DFT results

## Mg6S2Te3Se in P1
SevenNet-l3i5+D3(BJ) (machine-learned potential) results
Hill shear modulus: 13.86 GPa
Hill Young's modulus EH: 37.49 GPa
ν_VRH: 0.352
polycrystalline P-wave velocity: 4.252 km/s
aggregate shear-wave velocity VS: 2.030 km/s
Debye temperature ΘD from the average sound velocity: 224.8 K